hybrid DFT (HSE06) run on PbCsCl3 in R-3, rhombohedral finished: calculated minimum direct energy gap = 4.94 eV
r²SCAN+U run on VP2O7 in P21 finished: formation energy from the elements = -2.46 eV atom⁻¹